{"formula": "sample 11 of silicon contacted by amorphous Ti0.50Si0.50 with the Si atom at site 3 of plane 1 (adjacent to 6 Ti and 2 Si) replaced by As", "xc": "r2SCAN (our DFT code, on VASP's structure, k points: 4)", "segregation energy E_seg from the bulk [eV]": -0.86, "change in electron barrier height (ΔΦ_B,n) [eV]": -0.032}
{"formula": "Al_Si in the film at the a-Ti0.50Si0.50/Si interface (sample 3, site 1, neighbors: 4 Ti, 3 Si)", "xc": "r2SCAN", "dopant-induced volume change ΔV [Å³]": 0.532, "energy left over after taking out the dopant atom [eV]": 0.00094, "magnitude of the residual volume change after removing the dopant [Å³]": 0.075}
{"formula": "Se for Si in plane 4 (site 2, with 2 Ge and 2 Si as neighbours) at a contact of amorphous Ti0.50(Si,Ge)0.50 on Si0.5Ge0.5, sample 13", "xc": "HSE06+SOC", "segregation energy E_seg from the bulk [eV]": -1.51, "change in electron barrier height (ΔΦ_B,n) [eV]": -0.790}
{"formula": "O/Co/Co/Ni(111) at -2% strain", "xc": "RPA (GPAW, free layers: 2, k points: 12, layers: 4)", "O adatom adsorption energy (1/4 ML) [eV]": -2.93, "differential adsorption energy of oxygen on going from 1/4 to 1/2 monolayer [eV]": -1.07}